- hexagonal Sc3Hf2N in No. 194, point defect He_i: r²SCAN Eb of one added He atom -1.85 eV, relaxation volume of one He interstitial 6.8 Å^3, M_tot(host cell + one He atom) − M_tot(host cell) -2.05 Bohr magnetons